DFT results

Formula; Case; Theory; Remark; O 1s XPS shift due to final-state effects, measured from the substrate's own peak [eV]
hydroxylated (0001) surface of wurtzite ZnO with 5.6 bridging OH groups per nm²; "surface O atom (bonded to H and 2 Zn; accepting an H bond from O; 0.1 Å above the adsorbate-free surface's top heavy atom) beside the adsorbed product of the step O-H* + Hf(NMe2)4 → O-Hf(NMe2)3* + HNMe2, coverage 0.92 per nm²"; r²SCAN ΔSCF on r²SCAN+rVV10 geometries; "its lab check passed, but had no case like this; the slab has an unscreened polarization field; the product may have lower forms"; 0.98